added Re atom in a-Ta2N, relaxed from the largest voids, mean over sites by DFT (r2SCAN) (remark: a learned potential made the glass) -> electrons lost by Re at its resting site (Bader analysis) -0.66 e, Re Bader volume at the local minimum 19.1 Å^3, magnetic moment of Re at its equilibrium site 0.0 μ_B, first-neighbour distance of the Re atom at its local energy minimum 2.20 angstrom
Ta (tantalum metal) in #229, substitutional Re on the Ta site at the maximum of the generalized stacking fault energy (GSFE) curve for 1/2[1-11] slip on the (110) plane by DFT (r2SCAN) -> Bader charge of Re at the site nearest the fault plane -1.54 e, nearest-neighbour distance of Re at the site closest to the fault plane 2.705 angstrom, Q_Bader(Re), far from the fault -1.56 e, Re nearest-neighbour distance far from the fault plane 2.791 angstrom, ΔV_rel at a site remote from the fault plane -4.2 Å^3
single Re adatom on a free-standing h-BN monolayer containing a single N vacancy, where it lands from above by r²SCAN+rVV10 -> Bader partial charge of rhenium -0.22 e, Hirshfeld spin moment of Re 1.83 μ_B, total spin moment of the cell 2 μ_B, distance of closest approach between Re and B atoms 2.05 angstrom
Co in P63/mmc, cleavage through a sheet of Re on Co sites in the (0001) plane, 4.78 Re per nm² or 1 per 4 primitive cells of the plane, neutral cell, cut between atomic planes 1.98 Å apart, with Re in the crystal before cleaving by DFT-PBEsol -> partial charge on rhenium from Bader analysis 0.14 e, shortest rhenium-cobalt distance 2.457 angstrom, μ(Re) 0.33 μ_B, out-of-plane expansion at the sheet 0.07 angstrom
Au (gold) in #225, Re substituting for Au at the (111) coherent twin boundary by DFT (r2SCAN) -> Bader charge of Re at the site nearest the fault plane 0.73 e, nearest-neighbour distance of Re at the site closest to the fault plane 2.873 angstrom, Q_Bader(Re), far from the fault 0.73 e, Re nearest-neighbour distance far from the fault plane 2.871 angstrom, ΔV_rel at a site remote from the fault plane -1.9 Å^3
individual Re atom on a free-standing 1H-WS2 membrane with a single-atom W vacancy, where it lands by r²SCAN+rVV10 -> Bader partial charge of rhenium 1.04 e, distance of closest approach between Re and S atoms 2.38 angstrom, distance of closest approach between Re and W atoms 3.18 angstrom
individual Re atom on a free-standing 1H-TaS2 membrane with a single-atom Ta vacancy, where it lands by rev-vdW-DF2 -> Bader partial charge of rhenium 0.91 e, Hirshfeld spin moment of Re 0.00 μ_B, total spin moment of the cell 0 μ_B, distance of closest approach between Re and S atoms 2.19 angstrom
Ru (ruthenium metal) in #194, substitutional Re on the Ru site at the maximum of the generalized stacking fault energy (GSFE) curve for 1/3[-12-10] slip on the (10-10) plane by DFT (r2SCAN) -> Bader charge of Re at the site nearest the fault plane 0.32 e, nearest-neighbour distance of Re at the site closest to the fault plane 2.556 angstrom, Q_Bader(Re), far from the fault 0.35 e, Re nearest-neighbour distance far from the fault plane 2.641 angstrom, ΔV_rel at a site remote from the fault plane 1.1 Å^3
one Re atom on free-standing monolayer 1H-MoS2 with two S vacancies, one in each face and as close as they can be, where it lands by r²SCAN+rVV10 -> Bader partial charge of rhenium -0.02 e, Hirshfeld spin moment of Re 0.60 μ_B, total spin moment of the cell 1 μ_B, distance of closest approach between Re and Mo atoms 2.36 angstrom, distance of closest approach between Re and S atoms 2.60 angstrom
Cu in Fm-3m, Re on Cu's site at the coherent twin boundary on (111) by DFT (r2SCAN) -> Bader charge of Re at the site nearest the fault plane 0.02 e, nearest-neighbour distance of Re at the site closest to the fault plane 2.555 angstrom, Q_Bader(Re), far from the fault 0.01 e, Re nearest-neighbour distance far from the fault plane 2.558 angstrom, ΔV_rel at a site remote from the fault plane 4.4 Å^3
Mo (molybdenum) in #229, substitutional Re on the Mo site at the maximum of the generalized stacking fault energy (GSFE) curve for 1/2[11-1] slip on the (112) plane by DFT (r2SCAN) -> Bader charge of Re at the site nearest the fault plane -0.78 e, nearest-neighbour distance of Re at the site closest to the fault plane 2.659 angstrom, Q_Bader(Re), far from the fault -0.83 e, Re nearest-neighbour distance far from the fault plane 2.724 angstrom, ΔV_rel at a site remote from the fault plane -0.9 Å^3